Within MACE-MPA-0 (machine-learned potential), Ga2SbBi (R3m, no. 160) (in the Al2SbBi lattice) is found to have a lowest zone-center optical phonon frequency (negative if imaginary) of 42.98 1/cm.
Within GGA-PBEsol, alpha-Ti (P63/mmc) (+0.8% biaxial strain in the (0001) plane) is found to have a lowest zone-center optical phonon frequency (negative if imaginary) of 129.2 1/cm.
Sr2HfTiO6 (Pmm2, no. 25) was studied in SevenNet-0 (machine-learned potential), where its lowest zone-center optical phonon frequency (negative if imaginary) equals -146.3 1/cm.
Within MACE-MPA-0 (machine-learned potential), Ca2MgH4Bi2O10 (P-1) is found to have a lowest zone-center optical phonon frequency (negative if imaginary) of 78.40 1/cm.
MoZrTiN3 (P3m1, no. 156) was studied in SevenNet-0 (machine-learned potential), where its lowest zone-center optical phonon frequency (negative if imaginary) equals 86.75 1/cm.
CuPt-ordered GaP0.5As0.5 ([0001] axis strained by +3%, remaining dimensions unchanged) was studied in GGA-PBE, where its lowest zone-center optical phonon frequency (negative if imaginary) equals 71.83 1/cm.
Within PET-MAD-S 1.6 (machine-learned potential), ordered Si0.5Ge0.5 (Pmna, no. 53) is found to have a lowest zone-center optical phonon frequency (negative if imaginary) of 80.76 1/cm.
Within PET-OMat-S (machine-learned potential), 4H-Ge (P63/mmc, no. 194) ((0001) in-plane biaxial strain of +2.4%) is found to have a lowest zone-center optical phonon frequency (negative if imaginary) of 47.76 1/cm.
Within GGA-PBE, NaAsSSe (R3m, no. 160) (in the NaSbSSe lattice) is found to have a lowest zone-center optical phonon frequency (negative if imaginary) of -87.84 1/cm, an average high-frequency dielectric constant of 12.33 and a zero-frequency electronic refractive index (directional average) of 3.511.
ZrMoS4 (P-6m2, no. 187) ((0001) in-plane biaxial strain of -1.6%) was studied in GFN1-xTB (tight binding) (remark: doubtful: it relaxed to a cell whose proportions differ from the given one's by over 8%), where its lowest zone-center optical phonon frequency (negative if imaginary) equals 23.87 1/cm.
Within r²SCAN, In2GaP2As (Imm2) is found to have a lowest zone-center optical phonon frequency (negative if imaginary) of 61.42 1/cm.
Within GGA-PBEsol, ZnTe (P63mc, no. 186) is found to have a lowest zone-center optical phonon frequency (negative if imaginary) of 38.61 1/cm.